ordered ScHf₀.₇₅Zr₀.₂₅N₂ (R3̄m), phosphorus dopant on a nitrogen site (P_N) (next to 2 Hf, 3 Sc and 1 Zr), sublattice concentration 1/16 by optB88-vdW (remark: doubtful: it includes the strain energy of another functional's geometry) -> energy of substitution 4.08 eV
H2Cd2SO6 (C2/c), Zn substituting for Cd, 1 in 8 by PET-OMat-S (machine-learned potential) -> energy of substitution -0.29 eV
NiRh₇ (Fm3̄m), copper dopant on a nickel site (Cu_Ni), sublattice concentration 1/4 by SevenNet-0 (machine-learned potential) -> energy of substitution 0.13 eV
Cr₂WTiN₂ (P4mm), oxygen dopant on a nitrogen site (O_N) (next to 1 Cr, 1 Ti and 4 W), sublattice concentration 1/8 by MS0 (remark: doubtful: it includes the strain energy of another functional's geometry) -> energy of substitution -0.78 eV
Y₃Sb₂Se (P3̄m1), iodine dopant on a selenium site (I_Se), sublattice concentration 1/4 by hybrid DFT (HSE06) -> energy of substitution 2.40 eV
BaPd5 (P6/mmm), Cu substituting for Pd (8-fold site), 1 in 30 by PET-OMat-S (machine-learned potential) -> energy of substitution 0.13 eV
In₅S₈ (I4̄m2), germanium dopant on an indium site (Ge_In) (4-fold site), sublattice concentration 1/10 by DFT (LDA) (remark: doubtful: it includes the strain energy of another functional's geometry) -> energy of substitution 0.49 eV
CoAsTe (P2₁3), selenium dopant on an arsenic site (Se_As), sublattice concentration 1/16 by DFT (PBEsol) -> energy of substitution 0.02 eV
Ni₂Co₂Fe (I4mm), gold dopant on a cobalt site (Au_Co) (next to 8 Co and 4 Fe), sublattice concentration 1/18 by r2SCAN+rVV10 (remark: doubtful: it includes the strain energy of another functional's geometry) -> energy of substitution 0.85 eV
MoCs₂F₆ (P3̄m1), rubidium dopant on a cesium site (Rb_Cs), sublattice concentration 1/6 by hybrid DFT (HSE06) (remark: doubtful: the cells may differ in a second way, such as a distortion that only some of them made, so their differences needn't come from the stated change) -> energy of substitution 0.04 eV
V₂TiSi₆ (C222), iron dopant on a vanadium site (Fe_V), sublattice concentration 1/8 by hybrid DFT (HSE06) -> energy of substitution 2.66 eV
TiSc₂B₆ (P3̄1m), zirconium dopant on a scandium site (Zr_Sc), sublattice concentration 1/12 by DFT (PBEsol) -> energy of substitution -0.53 eV
HfGe2 (C2/c), Si substituting for Ge (8-fold site), 1 in 20 by r2SCAN+D3(BJ)-ATM (remark: doubtful: it includes the strain energy of another functional's geometry) -> energy of substitution -0.08 eV
In₅PdZr (P4/mmm), nickel dopant on a palladium site (Ni_Pd), sublattice concentration 1/4 by DFT (LDA) (remark: doubtful: it includes the strain energy of another functional's geometry) -> energy of substitution 0.64 eV
Zn2SeTe (P3m1), Sb substituting for Zn (next to 1 Se and 3 Te), 1 in 18 by r2SCAN+D4 (remark: doubtful) -> energy of substitution 3.37 eV
InTlCu₂S₄ (I4̄), tin dopant on a thallium site (Sn_Tl), sublattice concentration 1/4 by MS-B86bl (remark: doubtful: it includes the strain energy of another functional's geometry) -> energy of substitution 0.02 eV
Al₅Co (I4/mcm), manganese dopant on a cobalt site (Mn_Co), sublattice concentration 1/4 by DFT (PBEsol) -> energy of substitution 1.07 eV
gamma-Nb4N3 (I4/mmm), W substituting for Nb (5-fold site), 1 in 20 by MACE-MPA-0 (machine-learned potential) -> energy of substitution 1.49 eV
ordered MoVS₃.₅Se₀.₅ (P1), bromine dopant on a sulfur site (Br_S) (site 1 of 7), sublattice concentration 1/14 by MS-PBEl (remark: doubtful: it includes the strain energy of another functional's geometry) -> energy of substitution 0.00 eV
Co₃Si (P6₃/mmc), vanadium dopant on a cobalt site, sublattice concentration 1/18 by PET-OMat-S (machine-learned potential) -> energy of substitution -0.44 eV
AcKCl₄ (P4/mmm), barium dopant on a potassium site (Ba_K), sublattice concentration 1/4 by hybrid DFT (HSE06) (remark: doubtful: it includes the strain energy of another functional's geometry) -> energy of substitution 0.71 eV
Ti₅Ge₃ (P6₃/mcm), tungsten dopant on a titanium site (W_Ti) (8-fold site), sublattice concentration 1/20 by hybrid DFT (HSE06) -> energy of substitution 1.06 eV
Bi₂Sb₄Se₃Te₆ (P3m1), lead dopant on a bismuth site (Pb_Bi) (next to 6 Te), sublattice concentration 1/6 by rVV10 -> energy of substitution 0.16 eV
NbSe2 (P63/mmc), Cu substituting for Nb (site 2 of 2), 1 in 12 by DFT (r2SCAN) (remark: doubtful: it includes the strain energy of another functional's geometry) -> energy of substitution 3.96 eV
BaRh6Si4 (P-6m2), Ga substituting for Si (9-fold site), 1 in 12 by PET-OMAD-S (machine-learned potential) -> energy of substitution 1.39 eV
Ir₃Ba₂O₈ (C2/m), nitrogen dopant on an oxygen site (N_O) (site 2 of 3), sublattice concentration 1/16 by r2SCAN+D3(BJ)-ATM -> energy of substitution 2.55 eV
SrP (P6̄2m), sulfur dopant on a phosphorus site (S_P) (site 1 of 2), sublattice concentration 1/18 by MACE-MPA-0 (machine-learned potential) -> energy of substitution -0.86 eV
AlNi₂Nb (P6₃/mmc), cadmium dopant on an aluminum site (Cd_Al), sublattice concentration 1/8 by DFT (LDA) -> energy of substitution 1.93 eV
wurtzite indium monobismuthide, tellurium dopant on a bismuth site (Te_Bi), sublattice concentration 1/18 by DFT (r2SCAN) -> energy of substitution -0.31 eV
AlCuY (P31m), lead dopant on an aluminum site (Pb_Al), sublattice concentration 1/9 by optB88-vdW (remark: doubtful: it includes the strain energy of another functional's geometry) -> energy of substitution 0.75 eV
Ga₇PAs₅Sb (P1), lead dopant on a gallium site (Pb_Ga) (site 3 of 7), sublattice concentration 1/14 by PET-OMat-S+D3(BJ) (machine-learned potential) -> energy of substitution 1.53 eV
HgCuAgSiSe₄ (I4̄), bismuth dopant on a mercury site (Bi_Hg), sublattice concentration 1/4 by SevenNet-l3i5 (machine-learned potential) -> energy of substitution 0.14 eV